| compound | case | functional | remark | result |
|---|---|---|---|---|
| Re_6 cluster on the clean ZrN(100) surface | most stable cluster geometry obtained, surface reaction not included | DFT-PBEsol | the same calculation in r2SCAN+rVV10 missed its lab check | energy per atom to break the cluster up completely into isolated adatoms on the surface 1.86 eV; binding energy of one atom to the rest of the adsorbed cluster, relative to an isolated adatom (positive if bound) 1.69 eV; excess energy per atom relative to the bulk metal 2.11 eV; per-atom atomization energy of the supported cluster, to free atoms and the bare surface 6.68 eV; fragmentation energy into adsorbed clusters of 4 and 2 atoms 2.68 eV; fragmentation energy into adsorbed clusters of 3 and 3 atoms 3.98 eV |
| 4-atom Co cluster on bare CoSi2(111), ending in a Si-Co-Si trilayer | most stable cluster geometry obtained, surface reaction not included | RPBE | the same calculation in r2SCAN+rVV10 missed its lab check; the flat form isn't level | energy per atom to break the cluster up completely into isolated adatoms on the surface -0.35 eV; binding energy of one atom to the rest of the adsorbed cluster, relative to an isolated adatom (positive if bound) 0.06 eV; excess energy per atom relative to the bulk metal -0.17 eV; per-atom atomization energy of the supported cluster, to free atoms and the bare surface 4.52 eV; fragmentation energy into adsorbed clusters of 2 and 2 atoms 1.64 eV |
| Fe_4 on TiN(111):NH, with NH in all sites of the next N layer | most stable cluster geometry obtained, surface reaction not included | r2SCAN+rVV10 | this method missed its lab check; rests on an intact structure that is metastable against reacting with the surface; its magnetic state differs between methods; an idealized termination | energy per atom to break the cluster up completely into isolated adatoms on the surface 0.19 eV; binding energy of one atom to the rest of the adsorbed cluster, relative to an isolated adatom (positive if bound) 0.29 eV; excess energy per atom relative to the bulk metal 1.82 eV; per-atom atomization energy of the supported cluster, to free atoms and the bare surface 3.06 eV; fragmentation energy into adsorbed clusters of 2 and 2 atoms 0.74 eV |
| a 3-atom Bi cluster on Mo(110), with half a layer of O in threefold hollows (2×1) | lowest form found, unreacted with the surface | DFT-PBEsol | the same calculation in r2SCAN+rVV10 missed its lab check; a cluster changed between flat and heaped in this method | energy per atom to break the cluster up completely into isolated adatoms on the surface -0.02 eV; binding energy of one atom to the rest of the adsorbed cluster, relative to an isolated adatom (positive if bound) -0.04 eV; per-atom atomization energy of the supported cluster, to free atoms and the bare surface 3.24 eV |
| a 3-atom Sn cluster on bare RuAl(110) | lowest form found, unreacted with the surface | r2SCAN+rVV10 | this method missed its lab check; the program warned about an electronic state; the slab's magnetism may be an artefact | energy per atom to break the cluster up completely into isolated adatoms on the surface -0.09 eV; binding energy of one atom to the rest of the adsorbed cluster, relative to an isolated adatom (positive if bound) -0.14 eV; per-atom atomization energy of the supported cluster, to free atoms and the bare surface 4.56 eV |
| Nb_3 cluster on the clean InP(110) surface | lowest-energy configuration found, surface reaction allowed | DFT-PBEsol | the same calculation in r2SCAN+rVV10 missed its lab check; may include a change of the surface itself; an atom lies within the surface; it reacts with the surface, and a lower structure may well be missing | energy per atom to break the cluster up completely into isolated adatoms on the surface 0.65 eV |
| a 5-atom Fe cluster on Ti(0001) | lowest form found, unreacted with the surface | DFT-PBEsol | the same calculation in r2SCAN+rVV10 missed its lab check; includes a change of the slab's own moment; a larger cell may hold a lower, longer shape; the program warned about an electronic state; the slab's magnetism may be an artefact; its magnetic state differs between methods | energy per atom to break the cluster up completely into isolated adatoms on the surface 0.07 eV; binding energy of one atom to the rest of the adsorbed cluster, relative to an isolated adatom (positive if bound) 0.20 eV; excess energy per atom relative to the bulk metal 0.32 eV; per-atom atomization energy of the supported cluster, to free atoms and the bare surface 5.33 eV |
| Ta_4 cluster on the clean TaC(100) surface | most stable cluster geometry obtained, surface reaction not included | DFT-PBEsol | the same calculation in r2SCAN+rVV10 missed its lab check; the intact adatom is only metastable | energy per atom to break the cluster up completely into isolated adatoms on the surface 1.88 eV |
| W_4 cluster on the clean m-WO3(001) surface | most stable cluster geometry obtained, surface reaction not included | rev-vdW-DF2 | the same calculation in r2SCAN+rVV10 missed its lab check; may include a change of the surface itself; an atom lies within the surface; rests on an intact structure that is metastable against reacting with the surface | energy per atom to break the cluster up completely into isolated adatoms on the surface -0.26 eV; binding energy of one atom to the rest of the adsorbed cluster, relative to an isolated adatom (positive if bound) 0.00 eV; excess energy per atom relative to the bulk metal 2.14 eV; per-atom atomization energy of the supported cluster, to free atoms and the bare surface 6.60 eV |
| Bi_3 on clean β-Si3N4(0001) | most stable cluster geometry obtained, surface reaction not included | r2SCAN+rVV10 | this method missed its lab check; the surface is metastable, as it has a lower form | energy per atom to break the cluster up completely into isolated adatoms on the surface 0.75 eV; binding energy of one atom to the rest of the adsorbed cluster, relative to an isolated adatom (positive if bound) 1.11 eV; per-atom atomization energy of the supported cluster, to free atoms and the bare surface 3.58 eV |
| 2-atom Ta nanocluster on the Si(100)-(2×1) surface whose dimer atoms are each terminated by one H | lowest-energy configuration found, surface reaction allowed | HSE06+D3(BJ)//r2SCAN+rVV10 | the same calculation in r2SCAN+rVV10 missed its lab check; an atom lies within the surface; includes the cost of raising sunken adatoms to the surface; it reacts with the surface, and a lower structure may well be missing | energy per atom to break the cluster up completely into isolated adatoms on the surface 0.56 eV |
| Ni_6 on OH-covered monoclinic HfO2(-111) (terminal OH: 2.3 nm⁻², bridging OH: 2.3 nm⁻²) | most stable cluster geometry obtained, surface reaction not included | rev-vdW-DF2 | the same calculation in r2SCAN+rVV10 missed its lab check; the program warned about an electronic state | energy per atom to break the cluster up completely into isolated adatoms on the surface 0.35 eV; binding energy of one atom to the rest of the adsorbed cluster, relative to an isolated adatom (positive if bound) 0.70 eV; excess energy per atom relative to the bulk metal 1.54 eV; per-atom atomization energy of the supported cluster, to free atoms and the bare surface 3.33 eV; fragmentation energy into adsorbed clusters of 4 and 2 atoms 1.62 eV |
| Sb2 cluster on Rh(111) | most stable cluster geometry obtained, surface reaction not included | RPBE | the same calculation in r2SCAN+rVV10 missed its lab check | energy per atom to break the cluster up completely into isolated adatoms on the surface -0.01 eV; binding energy of one atom to the rest of the adsorbed cluster, relative to an isolated adatom (positive if bound) -0.02 eV; per-atom atomization energy of the supported cluster, to free atoms and the bare surface 3.97 eV |
| Re4 cluster on Al(111) | lowest-energy configuration found, surface reaction allowed | r2SCAN+rVV10 | this method missed its lab check; includes a reaction with the surface | energy per atom to break the cluster up completely into isolated adatoms on the surface 2.72 eV; excess energy per atom relative to the bulk metal 1.12 eV; per-atom atomization energy of the supported cluster, to free atoms and the bare surface 6.84 eV |
| supported Fe_6 cluster on a single layer of MoSe2 | most stable cluster geometry obtained, surface reaction not included | r2SCAN+rVV10 | this method missed its lab check; rests on an intact structure that is metastable against reacting with the surface | energy per atom to break the cluster up completely into isolated adatoms on the surface 1.17 eV; binding energy of one atom to the rest of the adsorbed cluster, relative to an isolated adatom (positive if bound) 1.98 eV; excess energy per atom relative to the bulk metal 2.05 eV; per-atom atomization energy of the supported cluster, to free atoms and the bare surface 2.83 eV; fragmentation energy into adsorbed clusters of 4 and 2 atoms 3.33 eV; fragmentation energy into adsorbed clusters of 3 and 3 atoms 3.73 eV |
| cluster of 4 ruthenium atoms on the (0001) face of α-Al2O3 fluorinated with 15.3 bridging fluorine atoms per square nanometer | most stable cluster geometry obtained, surface reaction not included | DFT-PBEsol | the same calculation in r2SCAN+rVV10 missed its lab check | energy per atom to break the cluster up completely into isolated adatoms on the surface 3.64 eV; binding energy of one atom to the rest of the adsorbed cluster, relative to an isolated adatom (positive if bound) 5.55 eV; excess energy per atom relative to the bulk metal 4.11 eV; per-atom atomization energy of the supported cluster, to free atoms and the bare surface 3.66 eV; fragmentation energy into adsorbed clusters of 2 and 2 atoms 5.60 eV |